First-principles data

r2SCAN run on GaNbO4 (C2/m) finished: formation energy from the elements = -2.6 eV atom⁻¹
r2SCAN run on ScTiPd6 (Fm-3m), (100) surface finished: surface energy per unit area = 2.0 J m-2
r2SCAN run on Mg4HfN4 (P-43m) finished: shear modulus of elasticity = 81 GPa, Young's modulus E = 204 GPa
r2SCAN run on Ti2Re3Al2 (I4/mmm, tetragonal) finished: calculated E_gap = 0.0 eV
r2SCAN+rVV10 run on ordered InSe0.5S0.5 (P212121, orthorhombic) finished: formation energy from the elements = -0.7 eV atom⁻¹
r2SCAN+U run on MgMo2O7 (magnesium dimolybdate) (P21/c, monoclinic) finished: calculated E_gap = 4.1 eV
perturbation theory (r2SCAN) run on Cs2NaNiPd2RhTe6 (C2/m, monoclinic), temperature: 300, bands: hse06, carriers: holes, doping: 19 finished: electronic dielectric constant supplied to AMSET = 11.8
r2SCAN+U run on LiNiPO4 (lithium nickel phosphate) (Pnma, orthorhombic), (101) facet finished: surface energy per unit area = 0.9 J m-2
r2SCAN run on BaLa4Si3O13 (P-3, trigonal) finished: total magnetic moment per atom = 0.0 μ_B/atom
r2SCAN run on MgZr2N3 (I41/amd) finished: variation of reflectance R with polarisation at 555 nm = 8 points
r2SCAN, with independent particles run on Re3H (P-31m) finished: film k at 365 nm = 3.46, refractive index n of the film at 365 nm = 4.28
r2SCAN+rVV10, for the best-conducting or the mean polarisation run on In2GaO4 (Fd-3m, cubic) finished: energy ħω_pl of the lowest plasma resonance (highest-conductivity or mean polarisation) = 1.96 eV